Computed values

With rev-vdW-DF2, we obtain for neutral Vac_Pd (site 1 of 4) in Pd₉AuSn₂ (P4/mmm) (supercell of 24 atoms) a DOS within ~0.4 eV of E_F of 0.768 states/eV per atom.